formula; symmetry; case; observed; method; remark; result
scheelite HfGeO₄; -; neutral native oxygen interstitial, 24-atom cell; -; DFT (PBEsol); -; maximum change in position of a host atom 0.555 Å
PtSb₂; P3̄m1; (112̄0)-oriented surface, 5.9 Å film; -; DFT (PBEsol); -; work function Φ 4.85 eV
K₂MgCl₄; I4/mmm; (100)-oriented surface, 7.4 Å film; -; DFT (PBEsol); -; specific surface energy 0.21 J m-2
Nb4TaC5; Amm2; -; -; DFT (PBE); -; formation energy per atom -0.22 eV/atom
Al2AsSb; P-4m2; (100) surface, 14.8 Å film; -; DFT (PBE); -; "mean nearest-neighbor separation 2.555 Å; slab thickness between the outermost nuclei 13.51 Å; minimum distance between any two atoms 2.445 Å"
rutile-type ZrO₂; -; -; ZrO2 (α, monoclinic, P21/c): formation enthalpy -263.04 kcal/mol (single crystal, 298.15 K); SCAN; doubtful: it includes the strain energy of another functional's geometry; formation energy per atom -3.78 eV/atom
Sb₂Ge₃O₉; -; 2D sheet; -; DFT (PBEsol); -; ionization potential 6.43 eV
Rb₃As₅O₉; P31m; neutral missing rubidium atom, 34-atom cell; -; PBE+D4; -; "net μ_spin per cell 1 Bohr magnetons; highest spin moment of any atom 0.120 Bohr magnetons"